compound & space group & case & theory & strain energy per atom [meV/atom] & mean biaxial stress (tension positive) [GPa] \\
\hline
triclinic TeSe₃O & P1, triclinic & +2% biaxial strain in (010), no Poisson relaxation & GGA-PBEsol & 1.966 & 0.592 \\